Simulation summary

Within MACE-MPA-0 (machine-learned potential), orthorhombic ordered Hf0.5Zr0.5O2 (space group Pmmn, No. 59) ((001) biaxial strain, ε = +0.8%) is found to have an elastic strain energy of 2.437 meV per atom and a ⟨σ_∥⟩ (tension positive) of 4.193 GPa. Cu2AlInTe4 (space group I-4) was studied in DFT-PBEsol, where its volume per atom equals 28.1 Å³/atom.